Computed values

[r2SCAN on HSE06 geometries] B4 zinc(II) oxide, substitutional C impurity at the O site, charge 0, spin 1, about C1 symmetry, nucleus: Zn with 3 O at 1.96 to 2.01 Å and 1 C at 2.01 Å, 2.01 Å from the atom with the most spin: ⁶⁷Zn quadrupolar coupling constant C_Q = 5.44 MHz, spin density integrated over the atom's Voronoi cell = 0.092 electrons